1. alpha-Al$_2$O$_3$ (R-3c), Zr$_{\mathrm{Al}}$ center, charge -1, spin 1, about C3 symmetry, nucleus: Al with 6 O at 1.82 to 2.01 Å, 3.45 Å from the atom with the most spin, mean of 3 alike: PBEsol on HSE06 geometries (remark: the isotropic part lacks core polarization) isotropic ²⁷Al hyperfine coupling a 11.4 MHz, axial ²⁷Al hyperfine coupling b (A∥ = a + 2b) 0.62 MHz
2. wurtzite AlN, Al$_{\mathrm{i}}$ center, charge 0, spin 1/2, about Cs symmetry, nucleus: Al with 3 N at 1.89 to 1.94 Å and 1 Al at 2.30 Å, with the most spin: DD-PBE0 on HSE06 geometries (remark: the isotropic part lacks core polarization) isotropic ²⁷Al hyperfine coupling a 155 MHz, axial ²⁷Al hyperfine coupling b (A∥ = a + 2b) 14.6 MHz